Computed values

| formula | case | functional | remark | electron affinity [eV] |
|---|---|---|---|---|
| SnSiF$_{8}$ | sheet | r²SCAN | - | 6.11 |
| MoO3 | sheet, +0.8% biaxial strain in its plane | PBE | - | 6.50 |
| SnSe$_{2}$ | sheet | PBE | - | 5.37 |
| YGdBr$_{6}$ | sheet, biaxial strain ε$_{∥}$ = +0.5% | PBE | - | 5.22 |
| BiSb3Se3Te3 | sheet, +2% uniaxial strain in its plane, at right angles to a shortest lattice vector | PBE+D3(BJ) | doubtful | 4.87 |
| Bi5SbSeTe8 | sheet, +0.75% uniaxial strain along a shortest lattice vector | PBEsol | - | 4.58 |
| Al$_{3}$Se$_{2}$S | sheet | PBE0@PBE | - | 3.34 |
| InSe | sheet | LDA | - | 4.52 |